First-principles data

We ran r2SCAN+U on Sr2CoHfO6 [Fm-3m] and found that its energy separation to the next valence band of the same spin is 0.00 eV.